amorphous phase of InGaZnO4 (3 K/ps quench), Ga atom (bonded to 4 O at 1.86 to 1.97 Å), quenched structure 5, no defects by HSE06 on r2SCAN geometries (remark: such values missed their lab check; a learned potential made the glass; the sign means little, as η is near 1) → quadrupole coupling C_Q of ⁷¹Ga -28.4 MHz
P42/nmc-phase HfO2 whose cation sites are 3.12% Ca and whose O sites are 1.56% vacant, the vacancies compensating the dopant, polar-phase (111) in-plane lattice, ε∥ = +1%, this phase in its lowest-energy epitaxial orientation, single quasirandom Hf31CaO63 supercell by r2SCAN+rVV10 (remark: the tetragonal cell is distorted, and is tetragonal only on average) → density 10.258 g/cm³, effective polar phonon frequency 261 cm-1
Te-alloyed polar Pca2₁ HfO2 with Te on 6.25% of cation sites, zero stress, one Hf30Te2O64 SQS supercell, coherent switching, oxygen moving across the cation planes, Pbcm pathway by PBEsol (remark: not checked against measurements) → switching barrier 175.4 meV per formula unit, energy of the reversed state relative to the start, with the dopants left in place 0.1 meV per formula unit, spontaneous polarization (half the charge switched along c) 71.1 μC/cm²
the gas-phase dissociative ionization e⁻ + BH2(NHMe) → BH2 + NHMe⁺ (rearranged) + 2 e⁻ by r2SCAN-D4//ωB97X-D3(BJ) (remark: not checked against measurements) → thermochemical threshold energy at 0 K 11.75 eV
reaction Ni(CO)4* → Ni(CO)3* + CO* on Al/Ni-terminated NiAl(110) precovered with 5.3 CH3 per nm², 0.94 nm² surface supercell by optB88-vdW//rev-vdW-DF2 (remark: the same calculation in rev-vdW-DF2 missed its lab check on clean surfaces' barriers; counts from the reactant's rearranged layer; the top may be too high, as its layer is in a higher form than the reactant's; it binds differently on the clean surface) → energy of the transition state less that on the clean surface, both relative to the gas -0.02 eV
α-cristobalite SiO2(101) with 4.9 single silanols per nm², C atom (in a molecule with no bond to the surface; bonded to 2 H and 2 C; one of 2 alike) of intact adsorbed BuSH, coverage 0.61 per nm² by r2SCAN ΔSCF on r2SCAN+rVV10 geometries (remark: its lab check passed, but had no case like this) → core-level C 1s binding energy (from the vacuum level of the adsorbate-free surface, calibrated to one measured line) 290.24 eV
Ce-alloyed polar Pca2₁ HfO2 with Ce on 6.25% of cation sites, (001) layer under equibiaxial strain of 0%, one Hf30Ce2O64 special quasi-random cell, domain-wall-free polarization reversal through the tetragonal phase by r2SCAN+rVV10 (remark: this method missed its lab check; real films switch at far lower fields) → intrinsic coercive field from the path's steepest slope (forward) 16.5 MV/cm, intrinsic coercive field from the path's steepest slope (backward) 16.2 MV/cm
the asymmetric 37° grain boundary (-1 -1 2 1)/(-1 1 0 0) in hcp Ru by PBEsol + Landauer transport (remark: the same calculation in r2SCAN missed its lab check) → specific resistance 0.860 fΩ m², mean electron reflection probability (incident from the (-1 -1 2 1) grain) 57.9 %, mean electron reflection probability (incident from the (-1 1 0 0) grain) 54.1 %, Landauer conductance per area 0.6507 ×10¹⁵ S/m²
β-Si3N4(0001) with 6.0 NH2/nm² and 6.0 NH/nm², band of the rock of CH3 bonded to Si (the 3rd highest in wavenumber of 4 such; one mode per cell) at the reacting site after the step N-H* + SiMe3(NMe2) → N-SiMe2(NMe2)* + CH4, 1.5 nm² supercell by PBEsol (remark: such values missed their lab check in r2SCAN+rVV10; the product may have lower forms) → harmonic wavenumber 719 cm-1
perovskite-type SrTiO3 in which yttrium replaces 6 of the strontium atoms and aluminum replaces 6 of the titanium atoms in 8 formula units, one quasi-random structure, cell and atomic positions fully optimized by r2SCAN+rVV10 (remark: not checked against measurements) → energy relative to 0.25 perovskite SrTiO3 + 0.75 perovskite YAlO3 167.7 meV per formula unit
gas-phase dipolar dissociation e⁻ + GaH3(AsH3) → GaH3⁻ + AsH3⁺ + e⁻ by r2SCAN-D4//ωB97X-D3(BJ) (remark: not checked against measurements) → thermochemical threshold energy at 0 K 9.70 eV
individual Mo adatom on the (110) face of molybdenum by RPBE (remark: the same calculation in r2SCAN+rVV10 missed its lab check on metal adatoms) → adsorption energy from the free atom (negative if bound) -4.673 eV
wurtzite GaN with Be on 4.17% of the cation sites and O on 4.17% of the anion sites, stress-free, one quasi-random Ga46Be2N46O2 cell, lowest unconstrained path found for polarization reversal in 48 formula units by r2SCAN+rVV10 → volume per cation site (at the transition state) 22.86 Å³, c/a ratio (at the transition state) 1.646, computed band gap (at the transition state) 2.2 eV
gaseous SiF2(dmp), name: (3-dimethylaminopropyl)difluorosilicon by ωB97M-V//ωB97X-D3(BJ) (remark: not checked against measurements) → adiabatic electron affinity (the anion is rearranged) 1.42 eV
a-Ga-Zn-O (cation ratio Ga:Zn = 2:1), Ga atom (bonded to 4 O; 2.26 Å from the defect) at an O vacancy (charge 0; the missing O was bonded to 3 Ga; nearest metals Ga at 1.4 Å, Ga at 1.6 Å, Ga at 2.3 Å, Ga at 3.4 Å and Zn at 3.4 Å) by LAK on r2SCAN geometries (remark: such values missed their lab check; a learned potential made the glass) → quadrupole coupling C_Q of ⁷¹Ga 30.4 MHz
O atom adsorbed on the clean Cu(100) surface, θ = 0.99 nm⁻² by rev-vdW-DF2 → shortest bond from adsorbate O to surface Cu 1.99 Å
a-In–Ga–Zn–O with cation ratio In:Ga:Zn = 4:1:1, In atom (bonded to 6 O; to 5 O without the defect; 2.72 Å from the defect) at an O vacancy (charge +2; the missing O was bonded to 4 In; nearest metals In at 2.2 Å, In at 2.2 Å, In at 2.7 Å, In at 3.4 Å and In at 3.7 Å) by r2SCAN (remark: such values missed their lab check, which had only other elements; a learned potential made the glass; includes a lasting rearrangement of the glass; the sign means little, as η is near 1) → quadrupole coupling C_Q of ¹¹⁵In 328 MHz, field-gradient asymmetry η 0.93
elementary step WCl3* + * → WCl2* + Cl* on tetragonal WSi2(112) with Si termination by harmonic transition-state theory on rev-vdW-DF2 (remark: this method missed its lab check on barriers) → log10 of the forward rate constant in s⁻¹ (200 °C) 12.2, log10 of the forward rate constant in s⁻¹ (300 °C) 12.3, log10 of the forward rate constant in s⁻¹ (400 °C) 12.3, log10 of the backward rate constant in s⁻¹ (300 °C, per site at unit coverages) 8.5
hydroxylated α-Al2O3(0001) surface with 15.3 bridging OH groups per nm², Cl atom (bonded to Si; accepting an H bond from O; one of 2 alike) of intact adsorbed SiCl2, θ = 0.73 nm⁻² by r2SCAN on r2SCAN+rVV10 geometries → Bader charge of Cl (ground state) -0.77 e, Bader charge of Cl (with the core hole, counting its charge) -0.01 e, adsorbate's gain of Bader electrons with the core hole (which overstates the charge transfer) 0.15
clean Si(001)-2×1, reaction Si3H8(g) → SiH(SiH3)2* + H* (dissociative adsorption; SiH(SiH3)2 goes to the Ge atom and H to the Si atom) at the two atoms of one dimer (bare Si and bare Ge), 2.36 nm² cell by RPBE//r2SCAN+rVV10 (remark: not checked against measurements) → adsorption energy before reaction (negative if bound) 0.14 eV, reaction energy (from the separated reactants to the product) -1.17 eV
Rh (Fm-3m), free-standing 0.64 nm diameter [100] nanowire, 9 atoms per repeat by RPBE on rescaled r2SCAN geometries (remark: functionals differ widely on its moments) → density of states at the Fermi level 2.64 states/(eV atom)
gaseous Pd(PF3)3, name: tris(trifluorophosphine)palladium by B2GP-PLYP-D3(BJ)//ωB97X-D3(BJ) (remark: not checked against measurements) → vertical ionization energy 9.89 eV, adiabatic ionization energy 8.59 eV, vertical electron affinity 1.05 eV, adiabatic electron affinity 1.44 eV, anion vertical detachment energy 1.86 eV
gaseous OsF6, name: osmium hexafluoride by B2GP-PLYP-D3(BJ)//ωB97X-D3(BJ) (remark: the singlet is spin-contaminated, so the true gap is probably about twice this) → electronic energy of the singlet relative to the triplet 0.32 eV
HNMe2 adsorbed on bare anatase TiO2(101), molecularly adsorbed at 0.86 per nm² by r2SCAN+rVV10 → net Bader charge on the adsorbate 0.12 e, vacuum level shift on adsorption -0.81 eV